Relaxed structures from a DFT study of Mn at the coincidence interface of Mo(110) with Ti(0001)

They can include metastable forms and reference structures, such as a clean host or a free molecule. Learned potentials proposed many of the starting structures, and made any amorphous part.

A slab (MnMo90Ti56, net moment 10.6 μB), relaxed in r2SCAN with the first 29 atoms held:
147
Lattice="0 7.7175 0 -13.6428 0 0 0 0 33.23" pbc="T T F"
Ti -8.291 3.054 13.339
Ti -9.329 5.986 13.331
Ti -7.268 0.128 13.408
Ti -10.351 1.197 13.42
Ti -13.25 1.734 13.438
Ti -2.464 1.994 13.427
Ti -5.329 2.305 13.435
Ti -11.328 4.028 13.448
Ti -0.557 4.403 13.429
Ti -3.414 4.654 13.423
Ti -6.286 5.035 13.434
Ti -1.513 7.059 13.43
Ti -4.371 7.33 13.424
Ti -12.299 6.763 13.455
Mo -11.559 0.61 15.735
Mo -0.627 0.633 15.671
Mo -8.83 0.688 15.682
Mo -3.367 0.73 15.662
Mo -6.092 0.772 15.713
Mo -12.452 3.169 15.702
Mo -9.736 3.237 15.693
Mo -1.538 3.235 15.662
Mo -7.003 3.317 15.715
Mo -4.283 3.332 15.669
Mo -13.357 5.752 15.683
Mo -10.648 5.784 15.722
Mo -2.453 5.841 15.659
Mo -7.922 5.859 15.689
Mo -5.194 5.923 15.683
Mn -2.279 2.972 4.63
Ti -2.811 0.513 6.458
Ti -5.749 0.848 6.475
Ti -11.592 2.018 6.508
Ti -6.755 3.632 6.487
Ti -12.649 4.757 6.48
Ti -1.904 5.288 6.505
Ti -4.689 5.853 6.453
Ti -7.699 6.35 6.548
Ti -13.554 7.534 6.474
Ti -8.656 1.441 6.562
Ti -9.711 4.211 6.583
Ti -10.608 6.992 6.589
Ti -3.86 3.146 6.706
Ti -0.876 2.569 6.755
Ti -7.345 0.335 8.707
Ti -10.28 1.007 8.745
Ti -5.506 2.52 8.742
Ti -8.328 3.161 8.721
Ti -11.352 3.722 8.717
Ti -6.285 5.294 8.661
Ti -12.247 6.459 8.696
Ti -1.52 7.07 8.653
Ti -4.408 7.54 8.661
Ti -13.128 1.455 8.773
Ti -2.527 2.006 8.838
Ti -0.543 4.353 8.778
Ti -3.431 4.835 8.778
Ti -9.299 5.906 8.761
Ti -2.887 0.322 11.098
Ti -5.742 0.797 11.095
Ti -8.644 1.309 11.145
Ti -0.917 2.643 11.098
Ti -3.867 3.077 11.104
Ti -6.704 3.542 11.099
Ti -9.699 4.139 11.14
Ti -12.606 4.869 11.145
Ti -1.904 5.373 11.112
Ti -4.817 5.801 11.107
Ti -7.643 6.259 11.119
Ti -10.7 7.016 11.144
Ti -13.623 7.595 11.112
Ti -11.645 2.088 11.154
Mo -10.629 1.95 17.925
Mo -13.37 1.958 17.889
Mo -7.923 1.991 17.935
Mo -5.19 1.994 17.886
Mo -2.457 1.977 17.867
Mo -11.542 4.519 17.91
Mo -8.825 4.548 17.943
Mo -0.636 4.533 17.875
Mo -6.104 4.572 17.895
Mo -3.368 4.557 17.867
Mo -12.459 7.098 17.902
Mo -9.724 7.104 17.941
Mo -7.016 7.144 17.913
Mo -4.278 7.134 17.875
Mo -1.547 7.112 17.87
Mo -11.558 0.685 20.131
Mo -8.821 0.688 20.137
Mo -6.088 0.692 20.123
Mo -3.365 0.694 20.108
Mo -0.642 0.682 20.113
Mo -12.466 3.253 20.123
Mo -9.736 3.263 20.139
Mo -6.996 3.261 20.131
Mo -4.273 3.27 20.111
Mo -1.551 3.259 20.108
Mo -13.375 5.824 20.117
Mo -10.648 5.834 20.136
Mo -7.907 5.832 20.136
Mo -5.181 5.841 20.115
Mo -2.457 5.835 20.106
Mo -2.457 1.975 22.346
Mo -3.364 4.548 22.345
Mo -0.641 4.548 22.347
Mo -4.272 7.12 22.347
Mo -1.55 7.12 22.346
Mo -13.375 1.975 22.35
Mo -10.644 1.974 22.362
Mo -7.912 1.975 22.36
Mo -5.181 1.975 22.352
Mo -11.555 4.547 22.36
Mo -8.822 4.547 22.36
Mo -6.091 4.548 22.356
Mo -12.466 7.12 22.355
Mo -9.733 7.119 22.361
Mo -7.001 7.121 22.359
Mo -11.556 0.69 24.595
Mo -8.823 0.689 24.599
Mo -6.09 0.688 24.594
Mo -3.365 0.689 24.588
Mo -0.64 0.689 24.589
Mo -12.466 3.262 24.594
Mo -9.734 3.261 24.599
Mo -7 3.261 24.596
Mo -4.273 3.261 24.59
Mo -1.549 3.261 24.588
Mo -13.374 5.834 24.591
Mo -10.645 5.834 24.597
Mo -7.911 5.834 24.598
Mo -5.181 5.833 24.592
Mo -2.457 5.834 24.587
Mo -13.375 1.978 26.719
Mo -10.645 1.978 26.72
Mo -7.912 1.973 26.72
Mo -5.181 1.972 26.718
Mo -2.456 1.975 26.718
Mo -8.823 4.547 26.719
Mo -6.091 4.544 26.719
Mo -3.364 4.546 26.718
Mo -11.556 4.551 26.72
Mo -0.641 4.551 26.718
Mo -12.465 7.123 26.719
Mo -9.734 7.122 26.72
Mo -7.001 7.117 26.72
Mo -4.272 7.118 26.718
Mo -1.549 7.122 26.718

A slab (MnMo90Ti56, net moment 14.2 μB), relaxed in r2SCAN with the first 29 atoms held:
147
Lattice="0 7.7175 0 -13.6428 0 0 0 0 33.23" pbc="T T F"
Ti -8.291 3.054 13.339
Ti -9.329 5.986 13.331
Ti -7.268 0.128 13.408
Ti -10.351 1.197 13.42
Ti -13.25 1.734 13.438
Ti -2.464 1.994 13.427
Ti -5.329 2.305 13.435
Ti -11.328 4.028 13.448
Ti -0.557 4.403 13.429
Ti -3.414 4.654 13.423
Ti -6.286 5.035 13.434
Ti -1.513 7.059 13.43
Ti -4.371 7.33 13.424
Ti -12.299 6.763 13.455
Mo -11.559 0.61 15.735
Mo -0.627 0.633 15.671
Mo -8.83 0.688 15.682
Mo -3.367 0.73 15.662
Mo -6.092 0.772 15.713
Mo -12.452 3.169 15.702
Mo -9.736 3.237 15.693
Mo -1.538 3.235 15.662
Mo -7.003 3.317 15.715
Mo -4.283 3.332 15.669
Mo -13.357 5.752 15.683
Mo -10.648 5.784 15.722
Mo -2.453 5.841 15.659
Mo -7.922 5.859 15.689
Mo -5.194 5.923 15.683
Mn -5.285 1.541 4.594
Ti -2.921 0.37 6.406
Ti -8.615 1.435 6.472
Ti -11.613 2.032 6.516
Ti -0.928 2.582 6.539
Ti -3.867 3.041 6.54
Ti -6.63 3.594 6.49
Ti -12.597 4.797 6.538
Ti -1.886 5.333 6.51
Ti -4.797 5.895 6.454
Ti -7.696 6.383 6.485
Ti -13.563 7.575 6.497
Ti -9.639 4.162 6.588
Ti -10.589 6.99 6.598
Ti -5.774 0.881 6.895
Ti -10.291 1.046 8.719
Ti -13.205 1.531 8.71
Ti -2.53 1.992 8.697
Ti -8.241 3.081 8.705
Ti -11.301 3.736 8.727
Ti -0.566 4.282 8.712
Ti -3.461 4.758 8.695
Ti -6.374 5.369 8.677
Ti -12.267 6.508 8.712
Ti -1.508 7.048 8.651
Ti -7.526 0.297 8.815
Ti -9.299 5.862 8.751
Ti -4.315 7.442 8.791
Ti -5.383 2.652 8.866
Ti -2.843 0.37 11.098
Ti -5.762 0.78 11.058
Ti -0.937 2.642 11.107
Ti -3.793 3.075 11.122
Ti -6.709 3.549 11.112
Ti -9.693 4.121 11.14
Ti -12.615 4.879 11.143
Ti -1.913 5.39 11.094
Ti -4.805 5.745 11.096
Ti -7.651 6.246 11.135
Ti -10.687 7.005 11.13
Ti -13.603 7.618 11.125
Ti -8.668 1.318 11.157
Ti -11.676 2.096 11.152
Mo -10.629 1.949 17.925
Mo -13.37 1.958 17.889
Mo -7.923 1.991 17.934
Mo -5.19 1.994 17.886
Mo -2.457 1.977 17.867
Mo -11.542 4.519 17.91
Mo -8.825 4.548 17.943
Mo -0.636 4.533 17.875
Mo -6.104 4.572 17.895
Mo -3.369 4.557 17.866
Mo -12.459 7.097 17.902
Mo -9.725 7.103 17.941
Mo -7.016 7.144 17.913
Mo -4.279 7.134 17.874
Mo -1.547 7.112 17.87
Mo -11.559 0.684 20.131
Mo -8.821 0.688 20.137
Mo -6.088 0.691 20.123
Mo -3.365 0.693 20.108
Mo -0.643 0.682 20.113
Mo -12.466 3.253 20.123
Mo -9.736 3.262 20.139
Mo -6.996 3.261 20.131
Mo -4.273 3.269 20.111
Mo -1.551 3.259 20.108
Mo -13.375 5.824 20.117
Mo -10.649 5.833 20.136
Mo -7.907 5.831 20.136
Mo -5.181 5.84 20.115
Mo -2.458 5.835 20.106
Mo -2.457 1.975 22.346
Mo -3.365 4.547 22.345
Mo -0.642 4.547 22.347
Mo -4.273 7.12 22.347
Mo -1.55 7.119 22.346
Mo -13.376 1.975 22.35
Mo -10.644 1.973 22.362
Mo -7.912 1.975 22.36
Mo -5.182 1.975 22.352
Mo -11.556 4.546 22.36
Mo -8.823 4.547 22.36
Mo -6.092 4.548 22.356
Mo -12.466 7.119 22.355
Mo -9.733 7.119 22.361
Mo -7.002 7.12 22.359
Mo -11.557 0.689 24.595
Mo -8.823 0.688 24.599
Mo -6.091 0.687 24.594
Mo -3.365 0.688 24.588
Mo -0.641 0.688 24.589
Mo -12.466 3.261 24.593
Mo -9.735 3.26 24.599
Mo -7.001 3.26 24.596
Mo -4.274 3.26 24.59
Mo -1.549 3.261 24.588
Mo -13.375 5.833 24.591
Mo -10.646 5.833 24.597
Mo -7.912 5.833 24.598
Mo -5.182 5.832 24.592
Mo -2.457 5.833 24.587
Mo -13.376 1.977 26.719
Mo -10.646 1.977 26.72
Mo -7.912 1.972 26.72
Mo -5.182 1.971 26.719
Mo -2.457 1.974 26.718
Mo -11.556 4.55 26.72
Mo -8.824 4.546 26.719
Mo -6.091 4.543 26.719
Mo -3.364 4.545 26.718
Mo -0.642 4.55 26.718
Mo -12.466 7.123 26.719
Mo -9.735 7.121 26.72
Mo -7.002 7.116 26.72
Mo -4.273 7.117 26.718
Mo -1.55 7.121 26.718

A slab (MnMo90Ti56, net moment 8.3 μB), relaxed in r2SCAN with the first 29 atoms held:
147
Lattice="0 7.7175 0 -13.6428 0 0 0 0 33.23" pbc="T T F"
Ti -8.291 3.054 13.339
Ti -9.329 5.986 13.331
Ti -7.268 0.128 13.408
Ti -10.351 1.197 13.42
Ti -13.25 1.734 13.438
Ti -2.464 1.994 13.427
Ti -5.329 2.305 13.435
Ti -11.328 4.028 13.448
Ti -0.557 4.403 13.429
Ti -3.414 4.654 13.423
Ti -6.286 5.035 13.434
Ti -1.513 7.059 13.43
Ti -4.371 7.33 13.424
Ti -12.299 6.763 13.455
Mo -11.559 0.61 15.735
Mo -0.627 0.633 15.671
Mo -8.83 0.688 15.682
Mo -3.367 0.73 15.662
Mo -6.092 0.772 15.713
Mo -12.452 3.169 15.702
Mo -9.736 3.237 15.693
Mo -1.538 3.235 15.662
Mo -7.003 3.317 15.715
Mo -4.283 3.332 15.669
Mo -13.357 5.752 15.683
Mo -10.648 5.784 15.722
Mo -2.453 5.841 15.659
Mo -7.922 5.859 15.689
Mo -5.194 5.923 15.683
Mn -9.836 4.527 4.719
Ti -2.861 0.363 6.476
Ti -5.798 0.882 6.498
Ti -8.732 1.489 6.537
Ti -11.548 2.121 6.498
Ti -0.863 2.585 6.514
Ti -3.815 3.114 6.458
Ti -6.855 3.623 6.47
Ti -12.494 4.8 6.486
Ti -1.893 5.349 6.477
Ti -4.878 5.824 6.528
Ti -7.839 6.315 6.494
Ti -13.521 7.518 6.514
Ti -10.591 6.962 6.572
Ti -9.661 4.215 7.091
Ti -5.364 2.589 8.65
Ti -7.335 0.318 8.695
Ti -13.216 1.502 8.695
Ti -2.501 2.051 8.667
Ti -0.578 4.32 8.672
Ti -3.468 4.78 8.677
Ti -6.469 5.289 8.7
Ti -12.235 6.486 8.737
Ti -1.527 7.034 8.674
Ti -4.435 7.526 8.677
Ti -10.333 1.083 8.771
Ti -8.183 3.021 8.921
Ti -11.472 3.724 8.903
Ti -9.314 6.092 8.966
Ti -2.875 0.368 11.095
Ti -5.749 0.816 11.087
Ti -0.936 2.656 11.099
Ti -3.82 3.067 11.102
Ti -6.616 3.52 11.123
Ti -9.703 4.115 11.09
Ti -1.923 5.375 11.104
Ti -4.787 5.79 11.098
Ti -0.003 7.625 11.131
Ti -8.656 1.22 11.158
Ti -11.702 2.085 11.171
Ti -12.679 4.897 11.162
Ti -7.58 6.243 11.15
Ti -10.776 7.032 11.167
Mo -10.629 1.949 17.925
Mo -13.37 1.957 17.889
Mo -7.923 1.991 17.934
Mo -5.19 1.994 17.886
Mo -2.457 1.976 17.866
Mo -11.542 4.519 17.91
Mo -8.824 4.548 17.943
Mo -0.636 4.533 17.875
Mo -6.104 4.572 17.896
Mo -3.369 4.557 17.867
Mo -12.459 7.097 17.902
Mo -9.724 7.103 17.941
Mo -7.016 7.144 17.914
Mo -4.279 7.134 17.875
Mo -1.547 7.112 17.869
Mo -11.558 0.685 20.131
Mo -8.821 0.688 20.137
Mo -6.088 0.692 20.124
Mo -3.365 0.694 20.108
Mo -0.642 0.682 20.112
Mo -12.466 3.253 20.123
Mo -9.736 3.263 20.139
Mo -6.996 3.261 20.131
Mo -4.273 3.269 20.111
Mo -1.551 3.259 20.108
Mo -13.375 5.824 20.117
Mo -10.649 5.833 20.136
Mo -7.907 5.832 20.136
Mo -5.181 5.841 20.116
Mo -2.458 5.835 20.106
Mo -2.457 1.975 22.346
Mo -3.364 4.548 22.345
Mo -0.641 4.548 22.347
Mo -4.273 7.12 22.347
Mo -1.55 7.12 22.346
Mo -13.376 1.975 22.35
Mo -10.644 1.974 22.361
Mo -7.912 1.975 22.36
Mo -5.181 1.975 22.352
Mo -11.555 4.546 22.36
Mo -8.822 4.547 22.36
Mo -6.091 4.548 22.356
Mo -12.466 7.12 22.355
Mo -9.733 7.119 22.361
Mo -7.002 7.121 22.359
Mo -11.556 0.689 24.595
Mo -8.823 0.689 24.599
Mo -6.09 0.688 24.594
Mo -3.365 0.689 24.588
Mo -0.64 0.689 24.589
Mo -12.466 3.262 24.593
Mo -9.734 3.261 24.599
Mo -7 3.261 24.596
Mo -4.273 3.261 24.59
Mo -1.549 3.261 24.587
Mo -13.374 5.834 24.591
Mo -10.646 5.834 24.597
Mo -7.911 5.834 24.598
Mo -5.181 5.833 24.592
Mo -2.457 5.834 24.587
Mo -13.375 1.978 26.719
Mo -10.645 1.978 26.72
Mo -7.912 1.973 26.72
Mo -5.181 1.972 26.718
Mo -2.456 1.975 26.718
Mo -8.823 4.547 26.719
Mo -6.091 4.544 26.719
Mo -3.364 4.546 26.718
Mo -11.556 4.551 26.72
Mo -0.641 4.551 26.718
Mo -12.466 7.123 26.719
Mo -9.734 7.122 26.72
Mo -7.001 7.117 26.72
Mo -4.272 7.117 26.718
Mo -1.549 7.122 26.718
